First-principles data

NbRu2Al [Fm-3m], Ti substituting for Al, 1 in 8 | rMS-RPBEl | density of electronic states g(E) within roughly 0.4 eV on either side of the Fermi level: 0.203 states/eV per atom
Pd4YZn8 [C2/m], neutral Zn vacancy (site 1 of 4), 26 atoms per supercell | DFT (PBEsol) | density of electronic states g(E) within roughly 0.4 eV on either side of the Fermi level: 0.431 states/eV per atom
Ag2AuCuPd5Sn3 [Cm] | BEEF-vdW | density of electronic states g(E) within roughly 0.4 eV on either side of the Fermi level: 0.373 states/eV per atom
La4SbTe7 [P-4m2], neutral Te vacancy (site 3 of 5), 24 atoms per supercell | hybrid DFT (HSE06) | density of electronic states g(E) within roughly 0.4 eV on either side of the Fermi level: 0.135 states/eV per atom